First-principles data

* rubidium hexafluorobismuthate (R-3), point defect Oᵢ⁰, 24-site supercell: AM05 (remark: doubtful) calculated width of the largest electronic gap close to E_F 3.107 eV
* (100) PtRh₃ surface (I4/mmm), film 3.8 angstroms in thickness: r2SCAN+D3(BJ)-ATM γ_surf 2.76 J/m2
* 211 MAX phase vanadium aluminium carbide: HSE electronic DOS in a window of about ±0.4 eV centered on the Fermi energy 0.407 states/eV per atom
* BaInAgSSe2 (Cmcm): MACE-MPA-0 (machine-learned potential) ΔH_f -0.90 eV atom⁻¹
* MoMgF₅ (C2/c), point defect Mg(Mo)⁰, 28-site supercell: r²SCAN (remark: not the ground state) calculated width of the largest electronic gap close to E_F 2.437 eV, calculated HOMO-LUMO energy gap ΔE_HL 0.000 eV
* AlGa₈Ni₆ (R-3): HISS calculated E_g 0.00 eV
* disilver dichromate (P-1), point defect W(Cr) (site 1 of 2), 1 out of 8: r²SCAN mean dopant–neighbour distance over the 4 closest atoms 1.795 Å
* Ba6Cu3Al2Ga19 (P1), close pair: HSE (remark: doubtful: it includes the strain energy of another functional's geometry) E_int of the pair (< 0 for attraction) 0.151 eV
* (110) SnVO₄ surface (I4₁md), film 9.2 angstroms in thickness: GAM (remark: doubtful: it includes the strain energy of another functional's geometry) γ_surf 0.51 J/m2
* Zn₅Sr (P6/mmm), point defect In(Zn) (6-fold site), 1 out of 30: HSE electronic DOS in a window of about ±0.4 eV centered on the Fermi energy 0.318 states/eV per atom
* (11-20) BiAlS₂ surface (R-3m), film 5.2 angstroms in thickness: HISS electron affinity χ 5.11 eV
* MgI2 (P3m1), sheet, 2 layers: HSE06+D3 average distance from each atom to its closest neighbor 2.915 Å, thickness t measured between outermost atomic centres 10.34 Å, mean interlayer spacing ⟨d⟩ 7.027 Å
* akimotoite (magnesium metasilicate), point defect Y(Mg), 1 out of 8: DD-r2SCANH (remark: doubtful: the moment doesn't fit the electron count, so bands are partly filled on this k-mesh) calculated width of the largest electronic gap close to E_F 8.694 eV, calculated HOMO-LUMO energy gap ΔE_HL 0.000 eV, total magnetization of the cell 0.750 μB, largest atomic spin magnetic moment 0.509 μB [experiment: undoped MgSiO3 (enstatite, Pbca): band gap 8.8 eV (300 K, normal-incidence specular reflectance)]
* In₂Ni₆C (P4/mmm), point defect Cl(C), 1 out of 4: GGA-PBEsol substitutional energy 1.40 eV
* InAu₄Sr₂Si₃ (P-4m2), point defect V(Si)⁰ (4-fold site), 30-atom simulation cell, with respect to the elemental phases: GGA-PBEsol defect formation enthalpy ΔH_f 0.63 eV
* Ni₂Pt₅CoFe₈ (P-1), long dopant–dopant distance: EAM (force field) (remark: doubtful: the cell, or its vacuum, may be too small for this result) E_int of the pair (< 0 for attraction) 0.003 eV